| Crystal | Space group | System | Theory | Density of states within about 0.2 eV of the Fermi level [states/eV per atom] | Mean Fermi velocity [10⁵ m/s] | Drude plasma energy (mean over directions) [eV] | Drude plasma energy (in the basal plane) [eV] | Drude plasma energy (along c) [eV] | Resistivity times mean free path, ρλ (mean over directions) [10⁻¹⁶ Ω m²] |
|---|---|---|---|---|---|---|---|---|---|
| NiTeSe | P3m1 | on the lattice of PdTeSe | DFT-PBEsol | 0.493 | 4.948 | 4.418 | 4.609 | 4.007 | 15.32 |